Simulation summary

crystal  case  theory  remark  core-level F 1s binding-energy shift (relative to F bonded to W in gaseous WF6) [eV]
bare monoclinic HfO2(-111)  F atom (in F4W; bonded to W, and to Hf of the surface; F-W 2.02 Å, F-surface Hf 2.17 Å) of the adsorbed product of the step WF5* → WF4* + F* (earlier: WF6 dissociates at its bond to F), coverage 0.76 per nm²  PBEsol ΔSCF on r²SCAN+rVV10 geometries  not checked against measurements; the product may have lower forms  -2.48